First-principles data

1. gaseous WCpH2, name: (cyclopentadienyl)dihydridotungsten: ωB97M-V//ωB97X-D3(BJ) (remark: not checked against measurements; a ground state's spin is unsure) vertical IE 7.41 eV, adiabatic IE 6.87 eV, EA_vert 0.82 eV, electron affinity (adiabatic) 0.81 eV
2. gaseous FeF, name: iron monofluoride: CCSD(T)//ωB97X-D3(BJ) (remark: not checked against measurements; a ground state's spin is unsure) vertical IE 8.36 eV, adiabatic IE 8.25 eV, EA_vert 1.41 eV, electron affinity (adiabatic) 1.43 eV
3. gaseous Cu(PH3), name: (phosphine)copper: r2SCAN-D4//ωB97X-D3(BJ) (remark: not checked against measurements) vertical IE 6.22 eV, adiabatic IE 6.11 eV, EA_vert 0.39 eV, electron affinity (adiabatic, anion in loosely held pieces) 0.70 eV, vertical photodetachment energy of the anion (loosely associated fragments) 1.40 eV
4. gaseous ZnEt(iPr), name: ethyl(isopropyl)zinc: B2GP-PLYP-D3(BJ)//ωB97X-D3(BJ) vertical IE 8.30 eV
5. gaseous SnCl2I2, name: dichlorodiiodotin: PBE0-D3(BJ)//ωB97X-D3(BJ) (remark: not checked against measurements) vertical IE 9.73 eV, adiabatic IE 9.50 eV, electron affinity (adiabatic) 2.78 eV
6. gaseous Ir(OMe)3, name: trimethoxoiridium: ωB97M-V//ωB97X-D3(BJ) (remark: not checked against measurements) vertical IE 8.08 eV, adiabatic IE 7.79 eV, EA_vert 0.26 eV, electron affinity (adiabatic) 1.35 eV, E(neutral) − E(anion) at the anion's equilibrium geometry 2.21 eV
7. gaseous ZnMePh, name: methyl(phenyl)zinc: ωB97M-V//ωB97X-D3(BJ) (remark: not checked against measurements) vertical IE 8.89 eV, adiabatic IE 8.59 eV
8. gaseous MoHCl3, name: trichlorohydridomolybdenum: B2GP-PLYP-D3(BJ)//ωB97X-D3(BJ) (remark: not checked against measurements) vertical IE 8.89 eV, adiabatic IE 8.75 eV, EA_vert 1.66 eV, electron affinity (adiabatic) 2.37 eV, E(neutral) − E(anion) at the anion's equilibrium geometry 3.01 eV
9. gaseous RuH2F, name: fluorodihydridoruthenium: ωB97M-V//ωB97X-D3(BJ) (remark: not checked against measurements; a species has a lower, rearranged form) vertical IE 9.43 eV, IE_ad (rearranged cation structure) 8.35 eV, EA_vert 1.33 eV, electron affinity (adiabatic) 2.07 eV
10. gaseous GaCl2, name: gallium dichloride: PBE0-D3(BJ)//ωB97X-D3(BJ) (remark: not checked against measurements) vertical IE 9.34 eV, adiabatic IE 8.18 eV, EA_vert 2.33 eV, electron affinity (adiabatic) 2.98 eV, E(neutral) − E(anion) at the anion's equilibrium geometry 3.53 eV
11. gaseous Sn(tBu), name: (tert-butyl)tin: r2SCAN-D4//ωB97X-D3(BJ) (remark: not checked against measurements) vertical IE 6.69 eV, adiabatic IE 6.55 eV, EA_vert 1.10 eV, electron affinity (adiabatic) 1.23 eV, E(neutral) − E(anion) at the anion's equilibrium geometry 1.23 eV
12. gaseous Ti(NEt2), name: (diethylamido)titanium: CCSD(T)//ωB97X-D3(BJ) (remark: not checked against measurements; a ground state's spin is unsure; not a one-electron transition, so may not be a spectrum's first strong band) vertical IE 5.77 eV
13. gaseous CoBr3, name: cobalt tribromide: ωB97M-V//ωB97X-D3(BJ) (remark: not checked against measurements) vertical IE 10.24 eV, IE_ad (rearranged cation structure) 9.51 eV, electron affinity (adiabatic) 4.66 eV
14. gaseous Pd(O2CH), name: (formato)palladium: B2GP-PLYP-D3(BJ)//ωB97X-D3(BJ) (remark: not checked against measurements) vertical IE 9.54 eV, adiabatic electron affinity EA_ad (anion undergoes rearrangement) 1.69 eV, anion vertical detachment energy (after anion rearrangement) 2.22 eV
15. gaseous AcOEt, name: ethyl acetate: r2SCAN-D4//ωB97X-D3(BJ) (remark: this method's mean absolute error is over its lab check's limit) vertical IE 9.99 eV
16. gaseous GeH2(OMe), name: dihydrido(methoxo)germanium: CCSD(T)//ωB97X-D3(BJ) (remark: not checked against measurements) vertical IE 8.23 eV, adiabatic IE 7.23 eV, EA_vert 1.07 eV, electron affinity (adiabatic) 1.84 eV, E(neutral) − E(anion) at the anion's equilibrium geometry 2.58 eV
17. gaseous AsBr2, name: arsenic dibromide: r2SCAN-D4//ωB97X-D3(BJ) (remark: not checked against measurements) vertical IE 8.46 eV, adiabatic IE 8.40 eV, EA_vert 1.54 eV
18. gaseous ZnF, name: zinc monofluoride: B2GP-PLYP-D3(BJ)//ωB97X-D3(BJ) (remark: not checked against measurements) vertical IE 9.52 eV, adiabatic IE 9.43 eV, EA_vert 1.78 eV, electron affinity (adiabatic) 1.90 eV, E(neutral) − E(anion) at the anion's equilibrium geometry 2.10 eV
19. gaseous SbH2(NEtMe), name: (ethylmethylamido)dihydridoantimony: B2GP-PLYP-D3(BJ)//ωB97X-D3(BJ) (remark: not checked against measurements) vertical IE 8.12 eV
20. gaseous AlH2I, name: dihydridoiodoaluminium: ωB97M-V//ωB97X-D3(BJ) vertical IE 9.80 eV, adiabatic IE 9.43 eV
21. gaseous SnH2(PH3), name: dihydrido(phosphine)tin: ωB97M-V//ωB97X-D3(BJ) (remark: not checked against measurements) vertical IE 8.01 eV, adiabatic IE 7.47 eV, electron affinity (adiabatic, anion in loosely held pieces) 0.69 eV, vertical photodetachment energy of the anion (loosely associated fragments) 1.26 eV
22. gaseous BrCl, name: bromine monochloride: r2SCAN-D4//ωB97X-D3(BJ) (remark: not checked against measurements) vertical IE 10.72 eV, adiabatic IE 10.67 eV, EA_vert 1.25 eV, electron affinity (adiabatic) 2.75 eV, E(neutral) − E(anion) at the anion's equilibrium geometry 3.97 eV
23. gaseous CH2NMe2, name: dimethylaminomethyl radical: CCSD(T)//ωB97X-D3(BJ) (remark: not checked against measurements) vertical IE 6.15 eV
24. gaseous Cu(N2), name: (dinitrogen)copper: PBE0-D3(BJ)//ωB97X-D3(BJ) (remark: not checked against measurements) vertical IE 7.86 eV, adiabatic IE 6.89 eV, EA_vert 1.07 eV, electron affinity (adiabatic) 1.10 eV, E(neutral) − E(anion) at the anion's equilibrium geometry 1.11 eV